NaTlO2 (space group R-3m), temperature: 600, bands: hse06, doping: 21; Boltzmann transport at a constant relaxation time (r2SCAN's bands fitted to HSE06's, with spin-orbit coupling); peak thermoelectric power factor (PF) for electrons at 600 K with a constant relaxation time of 10 fs: 5.9 μW/(cm K²); (S²σ)_max for electron doping along the highest-PF axis (CRTA, τ = 10 fs, T = 600 K): 6.3 μW/(cm K²); peak σS² along the most favorable axis relative to σS² along the least favorable axis at equal n-type doping (600 K): 1.2; S (p-type, 10²¹ cm⁻³, 600 K, constant τ): 269 uV/K; m*_cond (p = 10²¹ cm⁻³, T = 600 K): 3.15 mₑ; Fermi surface complexity factor at a hole concentration of 10²¹ cm⁻³ and 600 K: 4.5
CsTlBr3 (space group Fm-3m); Boltzmann transport at a constant relaxation time (r2SCAN's bands fitted to HSE06's, with spin-orbit coupling); peak thermoelectric power factor (PF) for electrons at 600 K with a constant relaxation time of 10 fs: 23.2 μW/(cm K²); (S²σ)_max for electron doping along the highest-PF axis (CRTA, τ = 10 fs, T = 600 K): 23.2 μW/(cm K²); maximum p-type power factor at 600 K (τ = 10 fs): 44.1 μW/(cm K²); maximum p-type power factor along the best axis at 600 K (τ = 10 fs): 44.1 μW/(cm K²); Seebeck coefficient α (no doping, 600 K): -181 uV/K; inertial (conductivity) effective mass at 10²¹ electrons/cm³ and 600 K: 0.39 mₑ
Ca₂AgTaO₆ (space group P2₁/m); Boltzmann transport at a constant relaxation time (r2SCAN's bands fitted to HSE06's, with spin-orbit coupling); peak thermoelectric power factor (PF) for electrons at 600 K with a constant relaxation time of 10 fs: 20.9 μW/(cm K²); (S²σ)_max for electron doping along the highest-PF axis (CRTA, τ = 10 fs, T = 600 K): 57.3 μW/(cm K²); maximum p-type power factor at 600 K (τ = 10 fs): 40.3 μW/(cm K²); maximum p-type power factor along the best axis at 600 K (τ = 10 fs): 95.5 μW/(cm K²); inertial (conductivity) effective mass at 10²¹ electrons/cm³ and 600 K: 1.72 mₑ; S (n-type, 10²¹ cm⁻³, 600 K, constant τ): -111 uV/K
ZnGaAlSiN4 (space group I-4), temperature: 600, bands: hse06, doping: 21; Boltzmann transport at a constant relaxation time (r2SCAN's bands fitted to HSE06's, with spin-orbit coupling); peak thermoelectric power factor (PF) for electrons at 600 K with a constant relaxation time of 10 fs: 6.9 μW/(cm K²); (S²σ)_max for electron doping along the highest-PF axis (CRTA, τ = 10 fs, T = 600 K): 7.4 μW/(cm K²); peak σS² along the most favorable axis relative to σS² along the least favorable axis at equal n-type doping (600 K): 1.2; S (p-type, 10²¹ cm⁻³, 600 K, constant τ): 156 uV/K; m*_cond (p = 10²¹ cm⁻³, T = 600 K): 1.81 mₑ; Fermi surface complexity factor at a hole concentration of 10²¹ cm⁻³ and 600 K: 2.4
CsCu₂Br₃ (space group Cmcm), temperature: 600, bands: hse06, doping: 21; Boltzmann transport at a constant relaxation time (r2SCAN's bands fitted to HSE06's, with spin-orbit coupling); peak thermoelectric power factor (PF) for electrons at 600 K with a constant relaxation time of 10 fs: 6.4 μW/(cm K²); (S²σ)_max for electron doping along the highest-PF axis (CRTA, τ = 10 fs, T = 600 K): 6.8 μW/(cm K²); peak σS² along the most favorable axis relative to σS² along the least favorable axis at equal n-type doping (600 K): 1.1; S (p-type, 10²¹ cm⁻³, 600 K, constant τ): 100 uV/K; m*_cond (p = 10²¹ cm⁻³, T = 600 K): 3.70 mₑ; Fermi surface complexity factor at a hole concentration of 10²¹ cm⁻³ and 600 K: 0.3
SrO₂ (strontium peroxide) (space group Pna2₁); Boltzmann transport at a constant relaxation time (r2SCAN's bands fitted to HSE06's, with spin-orbit coupling); peak thermoelectric power factor (PF) for electrons at 600 K with a constant relaxation time of 10 fs: 70.0 μW/(cm K²); (S²σ)_max for electron doping along the highest-PF axis (CRTA, τ = 10 fs, T = 600 K): 192.3 μW/(cm K²); maximum p-type power factor at 600 K (τ = 10 fs): 23.6 μW/(cm K²); maximum p-type power factor along the best axis at 600 K (τ = 10 fs): 44.1 μW/(cm K²); inertial (conductivity) effective mass at 10²¹ electrons/cm³ and 600 K: 1.81 mₑ; S (n-type, 10²¹ cm⁻³, 600 K, constant τ): -212 uV/K
Ca3PbTe4 (space group Pmmm); Boltzmann transport at a constant relaxation time (r2SCAN's bands fitted to HSE06's, with spin-orbit coupling); peak thermoelectric power factor (PF) for electrons at 600 K with a constant relaxation time of 10 fs: 62.3 μW/(cm K²); (S²σ)_max for electron doping along the highest-PF axis (CRTA, τ = 10 fs, T = 600 K): 184.1 μW/(cm K²); maximum p-type power factor at 600 K (τ = 10 fs): 55.3 μW/(cm K²); maximum p-type power factor along the best axis at 600 K (τ = 10 fs): 142.7 μW/(cm K²); inertial (conductivity) effective mass at 10²¹ electrons/cm³ and 600 K: 0.31 mₑ; S (n-type, 10²¹ cm⁻³, 600 K, constant τ): -32 uV/K
cubic cesium cadmium bromide, temperature: 600, doping: 21; r2SCAN with spin-orbit coupling; peak thermoelectric power factor (PF) for electrons at 600 K with a constant relaxation time of 10 fs: 5.0 μW/(cm K²); (S²σ)_max for electron doping along the highest-PF axis (CRTA, τ = 10 fs, T = 600 K): 5.0 μW/(cm K²); m*_cond (p = 10²¹ cm⁻³, T = 600 K): 1.90 mₑ; maximum p-type power factor at 600 K (τ = 10 fs): 54.7 μW/(cm K²); maximum p-type power factor along the best axis at 600 K (τ = 10 fs): 54.7 μW/(cm K²)